1. CdTi2 (No. 194): HSE03 theoretical bandgap 0.0 eV
2. BiCl6KMn (No. 149), spins ferromagnetic: r²SCAN net spin moment 0.6 Bohr magnetons per atom
3. NiPtSi4 (No. 18), on the lattice of NiPtGe4: PBEsol theoretical bandgap 0.0 eV
4. Re2MoSe2Te4 (P3m1): r2SCAN+rVV10 net spin moment 0.2 Bohr magnetons per atom
5. Br2Fr3H (No. 164): HSE06 volumetric mass density 4.887 g/cm^3, mean nearest-neighbour distance 3.567 Å, a 5.086 Å, c lattice constant 12.59 Å, avg. NN distance at the Br site (6 neighbors) 3.707 Å
6. Ge2Hf3 (No. 127), +2.25% shear strain between [001] and [110]: r²SCAN mean nearest-neighbour distance 2.697 Å, shortest center-to-vertex distance in the Ge coordination polyhedron 2.631 Å, longest Ge bond length in the first coordination shell 2.873 Å
7. Co9Cu5 (Amm2), +3.6% biaxial strain in the (001) plane, other dimensions held: PBEsol (remark: doubtful) strain energy 37.78 meV/atom
8. BeFe2Si (Fm-3m): PBEsol+DMFT largest screened d-shell local moment in the paramagnetic phase 0.361 Bohr magnetons, instantaneous d-shell moment (maximum over sites) 1.637 Bohr magnetons, QP mass enhancement 1.496